{"compound": "interstitial H in amorphous InGaZnO4 (cooled at 270 K/ps)", "system": "charge +1, as a hydroxyl whose O is bonded to Zn at 2.00 Å, In at 2.16 Å, In at 2.60 Å, with the next O 1.98 Å from H", "method": "r2SCAN", "remark": "a learned potential made the glass; this method's wavenumbers just missed their lab check", "harmonic O–H stretch wavenumber [1/cm]": 3517, "r(O–H) [angstrom]": 0.977, "Bader net charge on hydrogen [e]": 0.59}